According to r2SCAN+rVV10, with independent particles, CsSn6Te8 (space group P-3) has a film's extinction coefficient k at 248 nm of 2.68 and a film's refractive index n at 248 nm of 1.33.